## a-InGaZnO4, Ga atom (bonded to 4 O; 3.88 Å from the defect) at interstitial H (charge -1; as a hydroxyl; nearest metals Ga at 2.4 Å, Ga at 2.6 Å, Zn at 2.9 Å, In at 2.9 Å and Zn at 3.0 Å)
HSE06 on r2SCAN geometries results
remark: such values missed their lab check; a learned potential made the glass; it may ionize in a larger cell; metals trap two of the electrons, and in HSE06 such forms are almost never as stable as charge +1; includes a lasting rearrangement of the glass
⁷¹Ga QCC (C_Q): -16.9 MHz

## quartz (SiO2) [P3221, no. 154], Mg_Si-N_O, charge +2, spin 1/2, about C1 symmetry, nucleus: N with 2 O at 1.31 to 1.47 Å, part of the defect and with the most spin
HSE06 results
isotropic ¹⁴N hfcc: 40.6 MHz
¹⁴N anisotropic hyperfine constant b (A∥ = a + 2b): 47.0 MHz
C_Q(¹⁴N): 5.65 MHz
asymmetry parameter of the electric-field-gradient (EFG) tensor: 0.43
atomic spin population (Voronoi partitioning): 0.770 electrons
integrated s spin density inside the atomic PAW sphere: 0.024 electrons